DFT results

- self-trapped-hole peroxide state (q = +2) in a-In-Ga-Zn-O with In:Ga:Zn = 1:3:2, on atoms within a few angstroms of one oxygen site at the valence band top, originally bonded to gallium at 1.91 Å, zinc at 1.94 Å and indium at 2.02 Å: DD-PBE0 (remark: a learned potential made the glass; not checked against measurements, and a related check on crystals missed; a single hole may be bound too weakly; one site in one model) effective Hubbard correlation energy U of the defect -0.67 eV